Calculated properties

crystal, space group, system, functional, remark, γ_surf [J/m2]
elpasolite Rb₂NaCrF₆, -, "(1 1 0) facet, 8.9 Å slab", r2SCAN+rVV10, -, 0.7
tetragonal La₅RuSe₄, I4/m, "(1 1 0) facet, 13.4 Å slab", PBEsol, -, 0.6
tetragonal La₂O, P4/mmm, "(1 1 0) facet, 12.8 Å slab", HSE06, doubtful: it includes the strain energy of another functional's geometry, 0.6
monoclinic TaMo₁₀, C2/m, "(1 1 0) facet, 12.4 Å slab", PBEsol, -, 3.4
tetragonal Cu₄ZrS₄, I-42m, "(0 0 1) facet, 10.7 Å slab", LDA, doubtful: it includes the strain energy of another functional's geometry, 0.3
Pt2Zn4AlSi, P-6m2, "(11-20) surface, 10.4 Å film", PET-OMAD-S (machine-learned potential), -, 1.3
cubic TiCo₂Ge, Fm-3m, "(1 1 0) facet, 6.1 Å slab", r2SCAN, doubtful, 2.2
orthorhombic LiCNS, Pnma, "(0 1 0) facet, 7.3 Å slab", PET-OMat-S (machine-learned potential), -, 0.1
Ca3Ga2Ge2, Immm, "(010) surface, 4.4 Å film", HSE06, doubtful: it includes the strain energy of another functional's geometry, 0.9
tetragonal Rh₄PtGa₅, P4/mmm, "(1 1 0) facet, 6.2 Å slab", LDA, doubtful: it includes the strain energy of another functional's geometry, 1.8
Sc2FeAg, P4/mmm, "(110) surface, 6.6 Å film", PET-OMat-S (machine-learned potential), -, 1.3